Calculated properties

When P2 Se7 in P-1 is calculated with r2SCAN+rVV10, the compression modulus is 14 GPa.